Calculated properties

[DFT-PBEsol] SrLiAs [P63/mmc]: energy of formation = -1.0 eV per atom
[DFT (r2SCAN)] SrMgCd5 [I-4m2]: energy of formation = -0.2 eV per atom
[DFT-PBEsol] In₃SeS [P2/m, no. 10]: energy of formation = -0.4 eV per atom
[PET-OMAD-S (machine-learned potential)] Zr4Si4Se3S [I4mm]: energy of formation = -1.2 eV per atom